Computed values

Bi4Si3O12 (space group I-43d); HSE; net moment 0.00 μB per atom
YSnGe (space group Cmcm); r²SCAN; net moment 0.00 μB per atom
Co5Al6 (space group Immm); r²SCAN (remark: the magnetic order is undecided); net moment 0.00 μB per atom
CdGa4Sb4S (space group R3m); r²SCAN+rVV10; net moment 0.00 μB per atom
Ru5ZnSn4 (space group P4/mmm); r²SCAN; net moment 0.00 μB per atom
Ca2GdO3 (space group P-3m1); r²SCAN; net moment 0.00 μB per atom
Sc4SnTe4 (space group C2/m); r²SCAN+rVV10; net moment 0.00 μB per atom
Ag2CdSiTe3Se (space group Cm); HSE06+D3; net moment 0.00 μB per atom
Cu2MnIn (space group Fm-3m); r²SCAN; net moment 1.00 μB per atom [experiment: saturation moment per atom 1.01 μB (L2_1 (Heusler), per Mn atom, from saturation magnetisation at 0 K, magnetic measurements)]
Cs4Au3 (space group I-43d); r²SCAN; net moment 0.00 μB per atom
YBiTe3 (space group R3m); HSE06+D3; net moment 0.00 μB per atom
Sr15Ni16MoO48 (space group P1); r²SCAN+U (remark: the magnetic order is undecided); net moment 0.05 μB per atom
WSiO5 (space group C2/c); r²SCAN; net moment 0.00 μB per atom
Pb2P2O7 (space group P-1); HSE; net moment 0.00 μB per atom
Ca24FeRu5O36 (space group P-3); r²SCAN (remark: the magnetic order is undecided); net moment 0.00 μB per atom
NiRh3 (space group P6_3/mmc); OFR2; net moment 0.65 μB per atom
Ga8Ta7MoF48 (space group P1); r²SCAN (remark: the magnetic order is undecided); net moment 0.02 μB per atom
Mo3Cr22Ni50 (space group P1); r²SCAN; net moment 0.00 μB per atom
Si2BP (space group I-42d); r²SCAN; net moment 0.00 μB per atom
Ti2C (space group P4_2/mnm); r²SCAN; net moment 0.00 μB per atom
LaZn3Si (space group I4mm); r²SCAN; net moment 0.00 μB per atom
Gd3Sb5O12 (space group I-43m); r²SCAN (remark: the magnetic order is undecided); net moment 0.35 μB per atom
MgCd7Zn8Se8S8 (space group P1); r²SCAN; net moment 0.00 μB per atom
Sr4Ca11CuO16 (space group I4/mmm); r²SCAN0 (remark: the magnetic order is undecided); net moment 0.03 μB per atom
simmonsite (Na2LiAlF6); r²SCAN+rVV10; net moment 0.00 μB per atom
MgCd3Se4 (space group P-43m); HSEsol; net moment 0.00 μB per atom
Mn2Te3O8 (space group C2/c); r²SCAN+U; net moment 0.00 μB per atom
BaPt3Au2 (space group P6/mmm); r²SCAN; net moment 0.00 μB per atom
K7Ca8Bi8CuCl48 (space group P1); HSEsol; net moment 0.00 μB per atom
SrAu5Zn (space group Imm2); r²SCAN; net moment 0.00 μB per atom
M'-fergusonite HoTaO4; r²SCAN (remark: 4f moments left out); net moment 0.00 μB per atom
Sc4S5 (space group I4/m); r²SCAN; net moment 0.00 μB per atom